## Ga4Se3S (R3m), neutral Ga-on-Se antisite (site 2 of 3), 32-atom cell
PBE+D3(BJ) results
remark: doubtful: the moment doesn't fit the electron count, so bands are partly filled on this k-mesh
net spin moment of the cell: 0.630 μB
largest spin moment on one atom: 0.093 μB

## Sr2MnO4 (I4/mmm), neutral Cu interstitial, 28-atom cell
PW91 results
remark: doubtful: the moment doesn't fit the electron count, so bands are partly filled on this k-mesh
net spin moment of the cell: 0.778 μB
largest spin moment on one atom: 2.879 μB

## trigonal Al₂BAs₃ (P3m1), neutral As-on-Al antisite (site 2 of 2), supercell of 24 atoms
PBE+D4 results
remark: doubtful
net spin moment of the cell: 0.228 μB
largest spin moment on one atom: 0.070 μB

## monoclinic TiSiO₄ (P2), Sb at the Ti position (site 2 of 2), substituted fraction x = 1/6
vdW-DF2 results
net spin moment of the cell: 1 μB
largest spin moment on one atom: 0.333 μB

## monoclinic CdZnW₂O₈ (P2), Nb at the W position (6-fold site), substituted fraction x = 1/4
DFT (PBEsol) results
remark: doubtful: the moment doesn't fit the electron count, so bands are partly filled on this k-mesh
net spin moment of the cell: 0.705 μB
largest spin moment on one atom: 0.069 μB

## orthorhombic Ba₂CoO₄ (Pnma), neutral interstitial O, supercell of 28 atoms
LDA+U results
remark: not the ground state
net spin moment of the cell: 18 μB
largest spin moment on one atom: 3.055 μB

## trigonal ordered Sc₀.₅Al₀.₅N (P3m1), neutral interstitial Sc, supercell of 36 atoms
DFT (r2SCAN) results
net spin moment of the cell: 1 μB
largest spin moment on one atom: 0.223 μB

## zinc-blende BAs, neutral interstitial As, supercell of 32 atoms
DFT (r2SCAN) results
net spin moment of the cell: 1 μB
largest spin moment on one atom: 0.303 μB

## trigonal ordered Ga₀.₅Al₀.₅N (P3m1), Mn at the Al position (site 2 of 3), substituted fraction x = 1/12
vdW-DF-C09 results
net spin moment of the cell: 4 μB
largest spin moment on one atom: 3.530 μB

## cubic K₂TaSbO₆ (Fm3̄m), N at the O position, substituted fraction x = 1/24
DFT (LDA) results
net spin moment of the cell: 1 μB
largest spin moment on one atom: 0.563 μB

## tetragonal Pb₂ZrTiO₆ (P4mm), N at the O position (next to 1 Ti), 16.7% N doping
DFT (r2SCAN) results
net spin moment of the cell: 1 μB
largest spin moment on one atom: 0.580 μB

## monoclinic ordered Sn₀.₅Si₀.₅O₂ (P2₁), N at the O position (site 1 of 4), substituted fraction x = 1/16
DFT (PBEsol) results
net spin moment of the cell: 1 μB

## trigonal Cd₂PI (P3m1), neutral Cd monovacancy (4-fold site), supercell of 36 atoms
hybrid DFT (HSE06) results
remark: doubtful
net spin moment of the cell: 2 μB

## monoclinic ordered Ge₂.₅Sn₀.₅N₄ (Pm), neutral N monovacancy (site 5 of 8), supercell of 28 atoms
DFT (PBEsol) results
remark: doubtful: the moment doesn't fit the electron count, so bands are partly filled on this k-mesh
net spin moment of the cell: 0.556 μB
largest spin moment on one atom: 0.198 μB

## monoclinic ordered Ge₁.₅Si₁.₅N₄ (Pm), Al at the Ge position (site 3 of 3), 16.7% Al doping
DFT (PBE) results
remark: doubtful: the moment doesn't fit the electron count, so bands are partly filled on this k-mesh
net spin moment of the cell: 0.749 μB
largest spin moment on one atom: 0.160 μB

## trigonal ordered GaTe₀.₇₅Se₀.₂₅ (P3m1), P at the Te position (site 2 of 3), substituted fraction x = 1/12
vdW-DF-cx results
remark: doubtful
net spin moment of the cell: 0.490 μB
largest spin moment on one atom: 0.059 μB

## MgCr2O4 (I41/amd), neutral Mg vacancy, 28-atom cell
DFT (PBE) results
net spin moment of the cell: 0.000 μB
largest spin moment on one atom: 2.639 μB

## tetragonal LuSi₂TaO₈ (I4̄), neutral Si monovacancy (site 1 of 2), supercell of 24 atoms
WC results
net spin moment of the cell: 4 μB
largest spin moment on one atom: 0.636 μB

## rhombohedral NiBrI (R3m), Cl at the Br position, substituted fraction x = 1/8
PBE+D3(BJ) results
net spin moment of the cell: 0.001 μB
largest spin moment on one atom: 1.271 μB

## monoclinic TaNbV₂O₁₀ (Pm), N at the O position (site 10 of 10), 10% N doping
HSEsol results
remark: doubtful
net spin moment of the cell: 1 μB
largest spin moment on one atom: 0.779 μB

## monoclinic LiCrO₂ (C2/m), neutral O monovacancy, supercell of 32 atoms
WC results
net spin moment of the cell: 0.000 μB
largest spin moment on one atom: 2.907 μB

## β-MgCl₂, neutral Cl monovacancy, +1% biaxial strain in the (0001) plane, 27-atom supercell
DFT (PBEsol) results
net spin moment of the cell: 1 μB
largest spin moment on one atom: 0.334 μB

## orthorhombic GaAl₂N₃ (Cmc2₁), C at the N position (next to 2 Al and 2 Ga), substituted fraction x = 1/18
DFT (PBEsol) results
net spin moment of the cell: 0.999 μB
largest spin moment on one atom: 0.264 μB

## cubic perovskite BaZrO₃, neutral O monovacancy, supercell of 40 atoms
SCAN results
remark: doubtful
net spin moment of the cell: 0.250 μB
largest spin moment on one atom: 0.018 μB

## trigonal Zn₃S₂Se (P3m1), As at the S position (site 2 of 2), substituted fraction x = 1/8
HSE03 results
remark: doubtful
net spin moment of the cell: 0.000 μB
largest spin moment on one atom: 0.000 μB

## tetragonal Zn₃PbSn₂P₆ (P4̄m2), neutral P monovacancy (site 3 of 3), supercell of 24 atoms
DFT (PBE) results
remark: doubtful
net spin moment of the cell: 0.253 μB
largest spin moment on one atom: 0.022 μB

## trigonal MgSiN₂ (P3m1), C at the N position (3-fold site), substituted fraction x = 1/18
PBE+D3 results
remark: doubtful: the moment doesn't fit the electron count, so bands are partly filled on this k-mesh
net spin moment of the cell: 0.771 μB
largest spin moment on one atom: 0.123 μB

## Mg2GaAl3O8 (R-3m), Ge substituting for Al, 1 in 6
r2SCAN+rVV10 results
remark: doubtful
net spin moment of the cell: 0.360 μB
largest spin moment on one atom: 0.086 μB

## Ga2PAs (R3m), Sn substituting for As (site 2 of 2), 1 in 8
DFT (PBEsol) results
remark: doubtful: the moment doesn't fit the electron count, so bands are partly filled on this k-mesh
net spin moment of the cell: 0.558 μB
largest spin moment on one atom: 0.120 μB

## rutile (TiO₂), neutral Ti monovacancy, supercell of 24 atoms
DFT (LDA) results
net spin moment of the cell: 0.009 μB
largest spin moment on one atom: 0.024 μB

## monoclinic ordered Si₀.₅Ge₂.₅N₄ (Pm), neutral Ge monovacancy (site 1 of 5), supercell of 28 atoms
PW91 results
net spin moment of the cell: 4.001 μB
largest spin moment on one atom: 0.601 μB

## Al2O3 (R3m), Cd substituting for Al (5-fold site), 1 in 14
DFT (r2SCAN) results
net spin moment of the cell: 1 μB
largest spin moment on one atom: 0.255 μB